We ran rev-vdW-DF2 on Sr₂RhAl (R3m) and found that its electronic density of states near the Fermi level (within about 0.2 eV) is 0.697 states/eV per atom and its average electron speed at the Fermi level is 3.720 10⁵ m/s.
When ScPt2Zn (P4/mmm) is calculated with r²SCAN+SOC, the electronic density of states near the Fermi level (within about 0.2 eV) is 0.231 states/eV per atom and the average electron speed at the Fermi level is 8.082 10⁵ m/s.
We ran rSCAN on NbSn (P2₁3) and found that its electronic density of states near the Fermi level (within about 0.2 eV) is 0.439 states/eV per atom.
When Cu₂Si (P4/nmm) (at the lattice parameters of Ni₂Si) is calculated with LDA, the electronic density of states near the Fermi level (within about 0.2 eV) is 0.277 states/eV per atom.
When MoPt₃ (Pmmn) is calculated with PBEsol, the electronic density of states near the Fermi level (within about 0.2 eV) is 0.713 states/eV per atom.
We ran LDA on Ag₅Sn (R32) and found that its electronic density of states near the Fermi level (within about 0.2 eV) is 0.276 states/eV per atom.
We ran TM on NiCu3In2 (P-3m1) and found that its electronic density of states near the Fermi level (within about 0.2 eV) is 0.316 states/eV per atom.
We ran LDA on antiperovskite Mn₃InN and found that its electronic density of states near the Fermi level (within about 0.2 eV) is 0.821 states/eV per atom, its degree of spin polarisation around EF is -19.23 % and its maximum spin magnetic moment on a single atom is 0.955 Bohr magnetons.
When Ta2Au3 (P4/nmm) is calculated with PBEsol, the electronic density of states near the Fermi level (within about 0.2 eV) is 0.696 states/eV per atom.
We ran TM on Ni₂GeSb (P-6m2) (remark: doubtful) and found that its electronic density of states near the Fermi level (within about 0.2 eV) is 0.487 states/eV per atom.
We ran r²SCAN+rVV10 on NiZnGe (P4/nmm) and found that its electronic density of states near the Fermi level (within about 0.2 eV) is 0.515 states/eV per atom.
We ran WC on V2AuCu (P4mm) and found that its electronic density of states near the Fermi level (within about 0.2 eV) is 1.244 states/eV per atom and its average electron speed at the Fermi level is 2.281 10⁵ m/s.
We ran HSE06 on TiCoPtAl (I-4m2) and found that its electronic density of states near the Fermi level (within about 0.2 eV) is 0.095 states/eV per atom, its G_VRH is 106.7 GPa, its Hill-averaged Young's modulus is 273.4 GPa, its C11 is 300.5 GPa, its C12 is 157.9 GPa and its C13 is 152.1 GPa.
When Rb₂NbCl₃F (Immm) is calculated with SCAN+rVV10, the electronic density of states near the Fermi level (within about 0.2 eV) is 0.670 states/eV per atom.
When Cu3Au-type Pt₃Ni is calculated with SCAN (remark: doubtful), the electronic density of states near the Fermi level (within about 0.2 eV) is 1.284 states/eV per atom, the average electron speed at the Fermi level is 3.368 10⁵ m/s and the degree of spin polarisation around EF is -49.58 %.
When Au₃Li (P4/mmm) is calculated with vdW-DF-cx, the electronic density of states near the Fermi level (within about 0.2 eV) is 0.260 states/eV per atom.
When InGaPSb (P21/m) (on the lattice of InAlPSb) is calculated with HSE06, the electronic density of states near the Fermi level (within about 0.2 eV) is 0.254 states/eV per atom.
When AgCu5 (R32) (on the lattice of RhCu5) is calculated with r²SCAN+SOC, the electronic density of states near the Fermi level (within about 0.2 eV) is 0.307 states/eV per atom.
When LaRh₂Zn₃ (P6/mmm) is calculated with HSE06, the electronic density of states near the Fermi level (within about 0.2 eV) is 0.500 states/eV per atom.
When LuLaC₂ (R-3m) is calculated with r2SCAN, the electronic density of states near the Fermi level (within about 0.2 eV) is 1.209 states/eV per atom, the direction-averaged Drude plasma frequency is 4.844 eV, the intraband plasma energy for polarisation parallel to the basal plane is 4.728 eV, the ωp ∥ c is 5.069 eV, the direction-averaged resistivity scaling figure of merit (ρ0λ) is 8.091 10⁻¹⁶ Ω m² and the basal-plane ρλ is 8.556 10⁻¹⁶ Ω m².
We ran r2SCAN on ordered GeS₁.₅Te₀.₅ (Pm) (at the lattice parameters of Hf₂S₃Te) and found that its electronic density of states near the Fermi level (within about 0.2 eV) is 0.207 states/eV per atom.
We ran r²SCAN+D3(BJ) on alpha-SnO (uniaxially strained by -3% along [110]) and found that its electronic density of states near the Fermi level (within about 0.2 eV) is 0.042 states/eV per atom, its strain-induced change in total energy is 9.660 meV per atom and its applied uniaxial stress (σ > 0 for tension) is -6.061 GPa.
We ran MS2 on trigonal Ti₂C (R-3m) and found that its electronic density of states near the Fermi level (within about 0.2 eV) is 0.667 states/eV per atom and its average electron speed at the Fermi level is 2.943 10⁵ m/s.
We ran HISS on GaB4N4Sb (Imm2) and found that its electronic density of states near the Fermi level (within about 0.2 eV) is 0.094 states/eV per atom.